Calculated properties

With r2SCAN+U, we obtain for Mg6NiCoO8 (space group P4/mmm) a mean Bader charge (Mg) of 1.75 e, a mean Bader charge (Ni) of 1.26 e, a mean Bader charge (Co) of 1.33 e and a mean Bader charge (O) of -1.63 e.
With r2SCAN meta-GGA, we obtain for La2Au3ZnGe4 (space group P-4m2) a mean Bader charge (La) of 1.62 e, a mean Bader charge (Au) of -1.00 e, a mean Bader charge (Zn) of 0.14 e and a mean Bader charge (Ge) of -0.09 e.
With r2SCAN+rVV10, we obtain for Rb2NaTl3Cl6 (space group C2/m) a mean Bader charge (Rb) of 0.85 e, a mean Bader charge (Na) of 0.89 e, a mean Bader charge (Tl) of 0.72 e and a mean Bader charge (Cl) of -0.79 e.
With r2SCAN+rVV10, we obtain for Se2SnSr (space group P2_1/m, #11) a mean Bader charge (Sr) of 1.50 e, a mean Bader charge (Sn) of 0.91 e and a mean Bader charge (Se) of -1.20 e.
Calculations on K2Nb5O15Y (space group Cmmm, #65) with r2SCAN meta-GGA yield a mean Bader charge (K) of 0.88 e, a mean Bader charge (Y) of 2.29 e, a mean Bader charge (Nb) of 2.91 e and a mean Bader charge (O) of -1.24 e.
Calculations on tantalum pentoxide (space group Cm, #8) with r2SCAN meta-GGA yield a mean Bader charge (Ta) of 3.04 e and a mean Bader charge (O) of -1.22 e.
With r2SCAN meta-GGA, we obtain for SnZn2 (space group Imm2, #44) a mean Bader charge (Zn) of -0.03 e and a mean Bader charge (Sn) of 0.05 e.
With r2SCAN meta-GGA, we obtain for Ca2Ni3PdSn4 (space group P-4m2, #115) a mean Bader charge (Ca) of 1.42 e, a mean Bader charge (Ni) of -0.60 e, a mean Bader charge (Pd) of -0.84 e and a mean Bader charge (Sn) of -0.05 e.
Calculations on Nb4VW3 (space group Pmmn, #59) with r2SCAN meta-GGA yield a mean Bader charge (Nb) of 0.29 e, a mean Bader charge (V) of 0.63 e and a mean Bader charge (W) of -0.60 e.
With r2SCAN meta-GGA, we obtain for SrLa2Zn2Ga2 (space group R-3m) a mean Bader charge (Sr) of 1.39 e, a mean Bader charge (La) of 0.88 e, a mean Bader charge (Zn) of -0.55 e and a mean Bader charge (Ga) of -1.02 e.
Calculations on CaCl6CrCs (space group P312, #149) with r2SCAN+U+rVV10 yield a mean Bader charge (Cs) of 0.90 e, a mean Bader charge (Ca) of 1.59 e, a mean Bader charge (Cr) of 1.68 e and a mean Bader charge (Cl) of -0.70 e.
Calculations on NdS6Tb3 (space group P2_1/m, #11) with r2SCAN meta-GGA yield a mean Bader charge (Nd) of 1.98 e, a mean Bader charge (Tb) of 1.97 e and a mean Bader charge (S) of -1.31 e.
With r2SCAN meta-GGA, we obtain for Fe3RuIr4 (space group Pmma) a mean Bader charge (Fe) of 0.74 e, a mean Bader charge (Ru) of 0.15 e and a mean Bader charge (Ir) of -0.59 e.
Calculations on ordered Cd0.2Zn0.8Te (space group P3m1, #156) with r2SCAN+rVV10 yield a mean Bader charge (Cd) of 0.58 e, a mean Bader charge (Zn) of 0.61 e and a mean Bader charge (Te) of -0.60 e.
Calculations on Fe2Ni9Sn (space group P4/mmm, #123) with r2SCAN meta-GGA yield a mean Bader charge (Fe) of 0.53 e, a mean Bader charge (Ni) of -0.18 e and a mean Bader charge (Sn) of 0.54 e.
Calculations on TaSe2 (space group P-1) with r2SCAN+rVV10 yield a mean Bader charge (Ta) of 1.69 e and a mean Bader charge (Se) of -0.84 e.
Calculations on Cs2P2Zr (space group Ibam, #72) with r2SCAN+rVV10 yield a mean Bader charge (Cs) of 0.74 e, a mean Bader charge (Zr) of 1.78 e and a mean Bader charge (P) of -1.64 e.
With r2SCAN+rVV10, we obtain for Br5LaSn (space group P2_1/m, #11) a mean Bader charge (La) of 1.99 e, a mean Bader charge (Sn) of 1.19 e and a mean Bader charge (Br) of -0.64 e.
Calculations on La5Si2Bi2 (space group Cmce) with r2SCAN+rVV10 yield a mean Bader charge (La) of 1.29 e, a mean Bader charge (Si) of -1.64 e and a mean Bader charge (Bi) of -1.58 e.
Calculations on Pd5Sb2Se2 (space group C2/m, #12) with r2SCAN meta-GGA yield a mean Bader charge (Pd) of -0.12 e, a mean Bader charge (Sb) of 0.56 e and a mean Bader charge (Se) of -0.26 e.
With r2SCAN meta-GGA, we obtain for AlIr2LaNb (space group I-4m2, #119) a mean Bader charge (La) of 1.56 e, a mean Bader charge (Nb) of 1.15 e, a mean Bader charge (Ir) of -2.26 e and a mean Bader charge (Al) of 1.81 e.
Calculations on vanadium antimonide (space group Pmma, #51) with r2SCAN+rVV10 yield a mean Bader charge (V) of 0.54 e and a mean Bader charge (Sb) of -0.54 e.
With r2SCAN meta-GGA, we obtain for Ge2LiSm (space group Pnma, #62) a mean Bader charge (Li) of 0.85 e, a mean Bader charge (Sm) of 1.48 e and a mean Bader charge (Ge) of -1.16 e.
Calculations on In12La2Pd7 (space group P-6, #174) with r2SCAN meta-GGA yield a mean Bader charge (La) of 1.56 e, a mean Bader charge (Pd) of -0.92 e and a mean Bader charge (In) of 0.27 e.
With r2SCAN meta-GGA, we obtain for GaIrMgRh (space group F-43m, #216) a mean Bader charge (Mg) of 1.62 e, a mean Bader charge (Rh) of -0.83 e, a mean Bader charge (Ir) of -1.42 e and a mean Bader charge (Ga) of 0.63 e.
With r2SCAN meta-GGA, we obtain for InAl2SnS6 (space group C2/c) a mean Bader charge (In) of 1.48 e, a mean Bader charge (Al) of 2.35 e, a mean Bader charge (Sn) of 1.41 e and a mean Bader charge (S) of -1.26 e.
With r2SCAN meta-GGA, we obtain for CeCu2LiP2 (space group P-3m1, #164) a mean Bader charge (Li) of 0.86 e, a mean Bader charge (Ce) of 1.58 e, a mean Bader charge (Cu) of 0.05 e and a mean Bader charge (P) of -1.27 e.
Calculations on CrO6PaPb (space group P312, #149) with r2SCAN meta-GGA yield a mean Bader charge (Pb) of 2.14 e, a mean Bader charge (Cr) of 1.89 e, a mean Bader charge (Pa) of 3.04 e and a mean Bader charge (O) of -1.18 e.
With r2SCAN meta-GGA, we obtain for AgCu2Ga2Zn2 (space group C2/m, #12) a mean Bader charge (Cu) of -0.17 e, a mean Bader charge (Ag) of -0.28 e, a mean Bader charge (Zn) of 0.18 e and a mean Bader charge (Ga) of 0.12 e.
Calculations on MnPd7Sb2 (space group I4/mmm, #139) with r2SCAN meta-GGA yield a mean Bader charge (Mn) of 0.97 e, a mean Bader charge (Pd) of -0.31 e and a mean Bader charge (Sb) of 0.61 e.
With r2SCAN meta-GGA, we obtain for ordered Ba0.5Sr0.5Ir (space group Amm2, #38) a mean Bader charge (Ba) of 1.17 e, a mean Bader charge (Sr) of 1.34 e and a mean Bader charge (Ir) of -1.25 e.
Calculations on ScIn2Se4 (space group R-3m) with r2SCAN+rVV10 yield a mean Bader charge (Sc) of 1.73 e, a mean Bader charge (In) of 1.03 e and a mean Bader charge (Se) of -0.95 e.